First-principles data

1. PbSe (100)/Sb2Te3 (0001), coincidence cell 2: r2SCAN+rVV10 with HSE06 band edges barrier height for holes going from the film to the substrate 0.256 eV, barrier height for electrons going from the substrate to the film 0.355 eV
2. BaO (100)/CaO (100): r2SCAN+rVV10 with HSE06 band edges barrier height for holes going from the film to the substrate 1.14 eV, barrier height for electrons going from the substrate to the film -0.941 eV